Formula, Space group, Case, Theory, Result
Mg5ZnO6, P4/mmm, -, PBEsol, "softest optical mode frequency at q = 0 (negative if unstable) 120.8 cm-1; directionally averaged lattice thermal conductivity κL at 300 K 20.62 W m-1 K-1; lattice thermal conductivity κ⊥ (normal to c) at 300 K 23.97 W m-1 K-1; c-axis phonon thermal conductivity κph at T = 300 K 13.93 W m-1 K-1; mean phonon thermal conductivity κph at 300 K, excluding phonon-isotope scattering 21.64 W m-1 K-1"
Cs2LaLuS4, P-3m1, -, r2SCAN+D3(BJ)-ATM, "softest optical mode frequency at q = 0 (negative if unstable) 36.65 cm-1; relative permittivity εr (electronic contribution, averaged over directions) 4.608; zero-frequency electronic refractive index (directional average) 2.147; birefringence n∥ − n⊥ relative to the optic axis -0.137"
CsVBr6, C2/m, -, r2SCAN, softest optical mode frequency at q = 0 (negative if unstable) 27.33 cm-1
SrMgGa2, R3m, -, SevenNet-l3i5 (machine-learned potential), softest optical mode frequency at q = 0 (negative if unstable) 76.01 cm-1
ordered In0.5Ga0.5P, Cmmm, under 3 GPa, N12, "softest optical mode frequency at q = 0 (negative if unstable) 49.43 cm-1; relative permittivity εr (electronic contribution, averaged over directions) 8.991; zero-frequency electronic refractive index (directional average) 2.998"
nickel disilicide, Fm-3m, "biaxial ε∥ = -2.25%, (110) plane", GFN1-xTB (tight binding), softest optical mode frequency at q = 0 (negative if unstable) 121.8 cm-1
Ga3Al2N2Sb3, R3m, -, PBEsol, softest optical mode frequency at q = 0 (negative if unstable) 29.72 cm-1
ZnMg3S3Se, R3m, +1.5% biaxial strain in the (11-20) plane, r2SCAN, "softest optical mode frequency at q = 0 (negative if unstable) 45.06 cm-1; relative permittivity εr (electronic contribution, averaged over directions) 4.287; zero-frequency electronic refractive index (directional average) 2.071"
Mg2HgZn2Se5, R3m, "under uniaxial strain of +3% in the [11-20] direction, other dimensions fixed", r2SCAN, softest optical mode frequency at q = 0 (negative if unstable) 22.19 cm-1
CdGa4Bi4Te, R3m, "biaxial ε∥ = -1.5%, (11-20) plane", r2SCAN, softest optical mode frequency at q = 0 (negative if unstable) 21.68 cm-1
Zn4NiAu, P4/mmm, lattice parameters set to Pt4NiAu values, r2SCAN, softest optical mode frequency at q = 0 (negative if unstable) 26.08 cm-1
TiMo2Cr, P4/mmm, -, r2SCAN, softest optical mode frequency at q = 0 (negative if unstable) 152.1 cm-1
Na2HgSiSe4, I-42m, -, MACE-MPA-0 (machine-learned potential), softest optical mode frequency at q = 0 (negative if unstable) 29.97 cm-1
In2CO, I-42d, -, MACE-MPA-0 (machine-learned potential), softest optical mode frequency at q = 0 (negative if unstable) 88.31 cm-1
Ge2Sn4Se5Te, P3m1, "biaxial ε∥ = -1.5%, (11-20) plane", SevenNet-l3i5 (machine-learned potential), softest optical mode frequency at q = 0 (negative if unstable) 23.99 cm-1
Mg2SiGeSb4, I-4, -, SG4, softest optical mode frequency at q = 0 (negative if unstable) 32.98 cm-1